Within DFT (PBE), orthorhombic Sn6SiGeO16 [Immm] is found to have an energy of mixing from Sn3GeO8 and Sn3SiO8 in the Cmmm structure of 2.692 meV/atom.